Calculated properties

Within PBEsol on r²SCAN+rVV10 geometries, Zr-doped rutile TiO2 (5 Zr replacing Ti in 8 formula units) (one SQS supercell, lattice relaxed at 0 GPa, space group Imm2, axes as in ideal rutile with a ≤ b) (remark: this method missed its lab check) is found to have an optical dielectric constant ε_opt (E ∥ a) of 5.53, a high-frequency dielectric constant along b of 5.53 and a high-frequency relative permittivity parallel to the c axis of 6.44.
Within DFT (r2SCAN), an O atom (bonded to 2 In and 1 Zn at 2.00 to 2.18 Å) in amorphous InGaZnO4 of low density (5.24 g/cm³) (defect-free, quenched sample 2) (remark: such values missed their lab check; a learned potential made the glass) is found to have a nuclear quadrupole coupling constant C_Q of ¹⁷O of 5.67 MHz and a η_Q of 0.05.
a free pair of neutral lutetium and thallium atoms (lowest electronic state found, classical scattering, repulsive part of the potential, Tl projectile on a stationary Lu target, lab-frame energy) was studied in scalar-relativistic r²SCAN (remark: not checked against measurements), where its nuclear contribution to the stopping cross section at 217 eV equals 623 eV Å², its nuclear contribution to the stopping cross section at 650 eV equals 1210 eV Å², its nuclear contribution to the stopping cross section at 2168 eV equals 2390 eV Å² and its nuclear contribution to the stopping cross section at 6504 eV equals 4210 eV Å².
Within DFT (LDA), HfO2, polar orthorhombic phase (Pca21) ((011)-oriented film under +2% epitaxial (biaxial) strain, coherent polarization switching through the tetragonal phase) (remark: the same calculation in r2SCAN+rVV10 missed its lab check; the tetragonal structure is distorted; real films switch at far lower fields) is found to have an ideal coercive field from the steepest point of the switching energy profile, forward of 17.0 MV/cm and an ideal coercive field from the steepest point of the switching energy profile, backward of 17.0 MV/cm.
gaseous AsFBr2⁻ (doublet, anion of: dibromofluoroarsine) was studied in ωB97X-D3(BJ), where its zero-point energy correction equals 0.082 eV.
Within r²SCAN+rVV10, Zr-doped m-HfO2 (P21/c), 50 cat% Zr (unstressed, disorder represented by a single Hf16Zr16O64 quasirandom cell) is found to have a min(a_pc, b_pc, c_pc) of 5.109 Å, a median of the three pseudocubic lattice parameters of 5.208 Å and a max(a_pc, b_pc, c_pc) of 5.275 Å.
Within PBEsol (partly with r²SCAN force constants) + T-matrix and Boltzmann transport, C_i in Si (zero net charge) (remark: the same calculation in r2SCAN missed its lab check; rough, as its electronic state depends on the k-points; rough, as it relaxed to another structure than r2SCAN's; that move may be an artifact of one k-point; rough, as its distortion may be an artifact of one k-point) is found to have a threshold defect concentration (10% decrease in lattice thermal conductivity κ_lat, 300 K) of 2.1e+18 cm^-3 and a threshold defect concentration (50% decrease in lattice thermal conductivity κ_lat, 300 K) of 4.3e+19 cm^-3.
the reaction Ti(C6H6)2* → Ti(cyclo[CCHCHCHCHCH])(C6H6)* + H* on Si-terminated C54-TiSi2(111) was studied in harmonic transition-state theory on rev-vdW-DF2 (remark: this method missed its lab check on barriers), where its log10 of the rate constant of the forward reaction in s⁻¹ at 200 °C equals 7.8, its log10 of the rate constant of the forward reaction in s⁻¹ at 300 °C equals 8.6, its log10 of the rate constant of the forward reaction in s⁻¹ at 400 °C equals 9.2, its common logarithm of the rate constant of the back reaction in s⁻¹ per site, at 300 °C and unit coverages equals 3.4 and its log10 of the reaction probability per gas-surface collision at 300 °C equals -0.4.
Within rev-vdW-DF2, the reaction NiO(dmap)* → Ni(dmap)* + O* on Ni(111) (dmap: 1-dimethylamino-2-propoxide) is found to have a Ni–O distance in the transition state, breaking bond of 2.39 Å, a magnitude of the TS imaginary frequency with the slab atoms held fixed of 75 1/cm, a net QTAIM charge on the adsorbate in the transition state of -0.77 e and a ΔZPE‡ (forward) of -0.02 eV.
Hf(NO3)4 adsorbed on amorphous TiO2 surface bearing 4.1 OH groups per nm² (1.46 nm² periodic slab model) was studied in rev-vdW-DF2//r²SCAN+rVV10 (remark: not checked against measurements; one patch of a glass that a learned potential made), where its adsorption energy for molecular (undissociated) adsorption, negative if favourable equals -1.43 eV.
Within DFT (r2SCAN), migration of the Ge_Ga–V_Ga pair in GaAs (path: the lowest for long-range travel, charge -2) (remark: this method missed its lab check) is found to have a lowest eigenvalue of the saddle-point elastic dipole tensor relative to the orientation-averaged ground state (positive for lattice expansion) of -3.8 eV, a ΔP_2 (ΔP_1 ≤ ΔP_2 ≤ ΔP_3), principal values of the saddle-point elastic dipole minus the orientation-averaged ground-state dipole, positive = expansive of -0.5 eV and a ΔP_max, largest principal elastic dipole of the transition state after subtracting the orientation-averaged ground-state dipole (positive for dilatation of the crystal) of 6.1 eV.
gaseous GeMe3(NC4H8) (name: trimethyl(pyrrolidino)germane) was studied in ωB97X-D3(BJ), where its Hirshfeld charge q(Ge) equals 0.44 e, its least positive Hirshfeld charge on one methyl ligand equals -0.10 e, its most positive methyl ligand charge (Hirshfeld) equals -0.09 e and its Hirshfeld charge on the pyrrolidino ligand equals -0.16 e.
The reaction O-SiMe3* + SiH2Cl2 → O-SiH2Cl* + SiMe3Cl (inhibitor's displacement; following O-H* + SiMe3(NMe2) → O-SiMe3* + HNMe2; the grafted Si is bonded to one O of the surface) on hydroxylated (101) surface of α-cristobalite SiO2, 4.9 OH nm⁻², all single silanols (1.63 nm² simulation cell) was studied in rev-vdW-DF2//r²SCAN+rVV10 (remark: not checked against measurements; other bonds change too), where its reverse activation barrier measured from the adsorbed final state equals 2.03 eV.
gaseous Co(dmae)2 (dmae: 2-dimethylaminoethoxo) was studied in PBE0-D3(BJ), where its energy of the quartet relative to the doublet equals 11.1 kJ/mol.
the gas-phase dissociation SiMe3(OH)⁺ → SiMe2(OH)⁺ + CH3 was studied in ωB97M-V//ωB97X-D3(BJ) (remark: not checked against measurements), where its energy change on dissociation at 0 K equals 0.71 eV.
Within RPBE on rescaled r²SCAN geometries, cleavage on the (001) plane of MoSi2 [I4/mmm] (C11b structure, cut between atomic planes 1.33 Å apart, with Si outermost on both sides) (remark: not checked against measurements) is found to have a relaxed cleavage energy (sum over both faces, 1×1 cell) of 4.34 J/m², a rigid decohesion energy (sum over both surfaces, no relaxation) of 4.42 J/m² and an ideal cleavage strength (rigid separation, estimated at the opening where the r2SCAN stress peaks) of 32.4 GPa.